am-InGaZnO4, O atom (bonded to 3 Ga; 2.75 Å from the defect) at interstitial H (charge -1; as a hydroxyl; nearest metals Zn at 2.1 Å, Ga at 2.4 Å, In at 2.5 Å, Zn at 2.6 Å and Zn at 2.7 Å)
functional: HSE06 on r2SCAN geometries
remark: such values missed their lab check; a learned potential made the glass; metals trap two of the electrons, and in HSE06 such forms are almost never as stable as charge +1; includes a lasting rearrangement of the glass
quadrupole coupling C_Q of ¹⁷O: 4.58 MHz

amorphous In-Ga-Zn oxide (In:Ga:Zn = 2:3:1), O atom (bonded to 2 In and 1 Ga; 2.86 Å from the defect) at interstitial H (charge +1; as a hydroxyl; nearest metals Ga at 2.6 Å, In at 2.6 Å, Ga at 2.7 Å, In at 2.8 Å and In at 3.0 Å)
functional: r²SCAN
remark: such values missed their lab check; a learned potential made the glass
quadrupole coupling C_Q of ¹⁷O: 4.70 MHz
field-gradient asymmetry η: 0.69

non-crystalline In–Ga–Zn oxide with [In]:[Ga]:[Zn] = 5:1:3, O atom (bonded to 1 In and 2 Ga; 2.58 Å from the defect) at interstitial H (charge +1; as a hydroxyl; nearest metals Zn at 2.3 Å, In at 2.6 Å, In at 2.7 Å, In at 2.7 Å and Zn at 3.0 Å)
functional: r²SCAN
remark: such values missed their lab check; a learned potential made the glass
quadrupole coupling C_Q of ¹⁷O: 5.38 MHz
field-gradient asymmetry η: 0.54

non-crystalline In–Ga–Zn oxide with [In]:[Ga]:[Zn] = 3:1:1, O atom (bonded to 3 In and 1 Ga; 2.60 Å from the defect) at an O vacancy holding one H (charge -1; as H on metal; the missing O was bonded to 3 In and 1 Ga; nearest metals Ga at 1.4 Å, In at 2.0 Å, In at 2.5 Å, In at 3.6 Å and Ga at 3.9 Å)
functional: HSE06 on r2SCAN geometries
remark: such values missed their lab check; a learned potential made the glass; metals trap two of the electrons, and in HSE06 such forms are almost never as stable as charge +1
quadrupole coupling C_Q of ¹⁷O: -2.97 MHz

amorphous In-Ga-Zn oxide (In:Ga:Zn = 1:3:2), O atom (bonded to 1 In, 1 Ga and 2 Zn; 3.50 Å from the defect) at an O vacancy holding one H (charge -1; as H on metal; the missing O was bonded to 1 Ga and 3 Zn; nearest metals Ga at 1.6 Å, Zn at 1.6 Å, Ga at 2.0 Å, Ga at 3.2 Å and Ga at 3.3 Å)
functional: r²SCAN
remark: such values missed their lab check; a learned potential made the glass; it may ionize in a larger cell; metals trap two of the electrons, and in HSE06 such forms are almost never as stable as charge +1
quadrupole coupling C_Q of ¹⁷O: -1.34 MHz
field-gradient asymmetry η: 0.85

non-crystalline In–Ga–Zn oxide with [In]:[Ga]:[Zn] = 2:1:1, O atom (bonded to 3 In and 1 Ga at 1.83 to 2.33 Å), defect-free, quenched sample 4
functional: r2SCAN with semicore states
remark: such values missed their lab check; a learned potential made the glass
quadrupole coupling C_Q of ¹⁷O: -2.50 MHz

non-crystalline In–Ga–Zn oxide with [In]:[Ga]:[Zn] = 2:2:1, O atom (bonded to 1 In, 1 Ga and 1 Zn; 3.88 Å from the defect) at interstitial H (charge +1; as a hydroxyl; nearest metals In at 2.5 Å, In at 2.7 Å, In at 2.7 Å, In at 2.7 Å and Zn at 2.7 Å)
functional: HSE06 on r2SCAN geometries
remark: such values missed their lab check; a learned potential made the glass; includes a lasting rearrangement of the glass
quadrupole coupling C_Q of ¹⁷O: 4.71 MHz

am-In2O3, O atom (bonded to 4 In; to 3 In without the defect; 2.96 Å from the defect) at an O vacancy (charge +2; the missing O was bonded to 4 In; nearest metals In at 2.1 Å, In at 2.2 Å, In at 2.3 Å, In at 2.7 Å and In at 3.5 Å)
functional: LAK on r2SCAN geometries
remark: such values missed their lab check; a learned potential made the glass; the structure isn't a minimum in HSE06; includes a lasting rearrangement of the glass
quadrupole coupling C_Q of ¹⁷O: 3.02 MHz

indium gallium oxide (amorphous, 3 In per 1 Ga), O atom (bonded to 2 In and 1 Ga; 3.85 Å from the defect) at interstitial H (charge +1; as a hydroxyl; nearest metals In at 2.4 Å, Ga at 2.6 Å, In at 2.7 Å, In at 2.9 Å and Ga at 3.2 Å)
functional: r²SCAN
remark: such values missed their lab check; a learned potential made the glass
quadrupole coupling C_Q of ¹⁷O: 5.91 MHz
field-gradient asymmetry η: 0.16

indium zinc oxide (amorphous, 1 In per 1 Zn), O atom (bonded to 1 In and 3 Zn at 1.92 to 2.09 Å), defect-free, quenched sample 3
functional: LAK on r2SCAN geometries
remark: such values missed their lab check; a learned potential made the glass
quadrupole coupling C_Q of ¹⁷O: -1.93 MHz

amorphous In-Ga oxide (In:Ga = 1:1), O atom (bonded to 2 In and 1 Ga; 3.80 Å from the defect) at an O vacancy holding two H (charge +2; as one H on metal and a hydroxyl; the missing O was bonded to 1 In and 2 Ga; nearest metals Ga at 1.8 Å, Ga at 1.9 Å, In at 2.4 Å, Ga at 3.4 Å and In at 3.8 Å)
functional: HSE06 on r2SCAN geometries
remark: such values missed their lab check; a learned potential made the glass
quadrupole coupling C_Q of ¹⁷O: 4.88 MHz

non-crystalline In–Ga–Zn oxide with [In]:[Ga]:[Zn] = 10:1:1, O atom (bonded to 2 In and 1 Zn at 1.90 to 2.12 Å), defect-free, quenched sample 1
functional: r²SCAN
remark: such values missed their lab check; a learned potential made the glass
quadrupole coupling C_Q of ¹⁷O: -4.02 MHz
field-gradient asymmetry η: 0.85

non-crystalline In–Ga–Zn oxide with [In]:[Ga]:[Zn] = 1:1:2, O atom (bonded to 1 Ga and 2 Zn; 3.94 Å from the defect) at an O vacancy holding one H (charge +1; as H on metal; the missing O was bonded to 2 In and 2 Zn; nearest metals Zn at 1.8 Å, In at 2.1 Å, In at 2.3 Å, Zn at 2.5 Å and In at 3.1 Å)
functional: LAK on r2SCAN geometries
remark: such values missed their lab check; a learned potential made the glass; the sign means little, as η is near 1
quadrupole coupling C_Q of ¹⁷O: -4.08 MHz

non-crystalline In–Ga–Zn oxide with [In]:[Ga]:[Zn] = 1:1:4, O atom (bonded to 2 In and 1 Zn; 3.79 Å from the defect) at interstitial H (charge -1; as a hydroxyl; nearest metals Zn at 2.5 Å, Zn at 2.6 Å, In at 2.7 Å, In at 2.8 Å and Zn at 2.9 Å)
functional: r²SCAN
remark: such values missed their lab check; a learned potential made the glass; it may ionize in a larger cell; metals trap two of the electrons, and in HSE06 such forms are almost never as stable as charge +1
quadrupole coupling C_Q of ¹⁷O: 5.12 MHz
field-gradient asymmetry η: 0.27

indium zinc oxide (amorphous, 2 In per 1 Zn), O atom (bonded to 4 In; 2.63 Å from the defect) at an O vacancy (charge +2; the missing O was bonded to 3 In; nearest metals In at 2.2 Å, In at 2.2 Å, In at 2.8 Å, In at 3.3 Å and In at 3.6 Å)
functional: HSE06 on r2SCAN geometries
remark: such values missed their lab check; a learned potential made the glass; includes a lasting rearrangement of the glass; the sign means little, as η is near 1
quadrupole coupling C_Q of ¹⁷O: 1.63 MHz

amorphous Ga-Zn oxide (Ga:Zn = 1:2), O atom (bonded to 3 Ga; 4.00 Å from the defect) at interstitial H (charge +1; as a hydroxyl; nearest metals Ga at 2.4 Å, Zn at 2.4 Å, Zn at 2.4 Å, Zn at 2.7 Å and Zn at 2.9 Å)
functional: LAK on r2SCAN geometries
remark: such values missed their lab check; a learned potential made the glass; includes a lasting rearrangement of the glass
quadrupole coupling C_Q of ¹⁷O: 5.31 MHz

amorphous In-Zn oxide (In:Zn = 1:5), O atom (bonded to 1 In and 2 Zn; 3.12 Å from the defect) at interstitial H (charge +1; as a hydroxyl; nearest metals Zn at 2.5 Å, Zn at 2.5 Å, Zn at 2.5 Å, Zn at 2.6 Å and Zn at 2.7 Å)
functional: r²SCAN
remark: such values missed their lab check; a learned potential made the glass
quadrupole coupling C_Q of ¹⁷O: 5.05 MHz
field-gradient asymmetry η: 0.78

indium zinc oxide (amorphous, 1 In per 2 Zn), O atom (bonded to 2 In and 2 Zn at 2.01 to 2.26 Å), defect-free, quenched sample 2
functional: LAK on r2SCAN geometries
remark: such values missed their lab check; a learned potential made the glass
quadrupole coupling C_Q of ¹⁷O: 2.03 MHz

indium zinc oxide (amorphous, 1 In per 3 Zn), O atom (bonded to 3 In; to 4 In without the defect; 2.78 Å from the defect) at an O vacancy (charge +2; the missing O was bonded to 2 In and 2 Zn; nearest metals Zn at 1.8 Å, Zn at 2.4 Å, In at 2.6 Å, Zn at 2.6 Å and In at 2.7 Å)
functional: HSE06 on r2SCAN geometries
remark: such values missed their lab check; a learned potential made the glass
quadrupole coupling C_Q of ¹⁷O: 3.91 MHz

non-crystalline In–Ga–Zn oxide with [In]:[Ga]:[Zn] = 1:2:1, O atom (bonded to 1 In and 2 Ga; 2.79 Å from the defect) at interstitial H (charge -1; as a hydroxyl; nearest metals Ga at 2.3 Å, In at 2.5 Å, Ga at 2.6 Å, In at 2.8 Å and Ga at 2.9 Å)
functional: LAK on r2SCAN geometries
remark: such values missed their lab check; a learned potential made the glass; it may ionize in a larger cell; metals trap two of the electrons, and in HSE06 such forms are almost never as stable as charge +1; includes a lasting rearrangement of the glass
quadrupole coupling C_Q of ¹⁷O: 5.18 MHz

amorphous In-Ga-Zn oxide (In:Ga:Zn = 4:2:3), O atom (bonded to 2 In and 2 Zn at 1.91 to 2.28 Å), defect-free, quenched sample 5
functional: LAK on r2SCAN geometries
remark: such values missed their lab check; a learned potential made the glass
quadrupole coupling C_Q of ¹⁷O: 2.08 MHz

gallium zinc oxide (amorphous, 1 Ga per 1 Zn), O atom (bonded to 3 Zn at 1.87 to 1.89 Å), defect-free, quenched sample 1
functional: r²SCAN
remark: such values missed their lab check; a learned potential made the glass
quadrupole coupling C_Q of ¹⁷O: 4.13 MHz
field-gradient asymmetry η: 0.38

non-crystalline In–Ga–Zn oxide with [In]:[Ga]:[Zn] = 4:1:1, O atom (of a hydroxyl; neighbours Zn at 2.10 Å (which has 4 O), In at 2.17 Å (5 O), In at 2.27 Å (5 O); H at 1.012 Å; 1.01 Å from the defect) at an O vacancy holding two H (charge +2; as one H on metal and a hydroxyl; the missing O was bonded to 3 In and 1 Zn; nearest metals Zn at 1.9 Å, In at 2.1 Å, In at 2.2 Å, In at 2.4 Å and In at 3.6 Å)
functional: LAK on r2SCAN geometries
remark: such values missed their lab check; a learned potential made the glass
quadrupole coupling C_Q of ¹⁷O: -3.67 MHz
field-gradient asymmetry η: 0.58

amorphous In-Ga-Zn oxide (In:Ga:Zn = 3:1:2), O atom (bonded to 3 In at 2.05 to 2.20 Å), defect-free, quenched sample 3
functional: r²SCAN
remark: such values missed their lab check; a learned potential made the glass
quadrupole coupling C_Q of ¹⁷O: 3.08 MHz
field-gradient asymmetry η: 0.35

non-crystalline In–Ga–Zn oxide with [In]:[Ga]:[Zn] = 5:1:6, O atom (bonded to 1 In and 3 Zn; 3.18 Å from the defect) at an O vacancy holding one H (charge -1; as H on metal; the missing O was bonded to 3 In; nearest metals In at 1.9 Å, In at 2.2 Å, In at 2.4 Å, In at 2.5 Å and Ga at 3.6 Å)
functional: LAK on r2SCAN geometries
remark: such values missed their lab check; a learned potential made the glass; it may ionize in a larger cell; metals trap two of the electrons, and in HSE06 such forms are almost never as stable as charge +1; includes a lasting rearrangement of the glass
quadrupole coupling C_Q of ¹⁷O: -1.15 MHz

gallium zinc oxide (amorphous, 2 Ga per 1 Zn), O atom (bonded to 2 Ga and 1 Zn; 2.93 Å from the defect) at an O vacancy holding two H (charge +2; as one H on metal and a hydroxyl; the missing O was bonded to 3 Ga; nearest metals Ga at 1.6 Å, Ga at 2.0 Å, Ga at 2.3 Å, Zn at 3.1 Å and Ga at 3.2 Å)
functional: r²SCAN
remark: such values missed their lab check; a learned potential made the glass
quadrupole coupling C_Q of ¹⁷O: 5.87 MHz
field-gradient asymmetry η: 0.60

indium zinc oxide (amorphous, 5 In per 1 Zn), O atom (bonded to 3 In and 1 Zn at 2.03 to 2.21 Å), defect-free, quenched sample 1
functional: r2SCAN with semicore states
remark: such values missed their lab check; a learned potential made the glass; the sign means little, as η is near 1
quadrupole coupling C_Q of ¹⁷O: 2.05 MHz

indium gallium oxide (amorphous, 2 In per 1 Ga), O atom (bonded to 4 In; 3.25 Å from the defect) at interstitial H (charge -1; as a hydroxyl; nearest metals In at 2.4 Å, In at 2.6 Å, In at 2.7 Å, In at 2.8 Å and Ga at 3.1 Å)
functional: LAK on r2SCAN geometries
remark: such values missed their lab check; a learned potential made the glass; metals trap two of the electrons, and in HSE06 such forms are almost never as stable as charge +1
quadrupole coupling C_Q of ¹⁷O: -2.07 MHz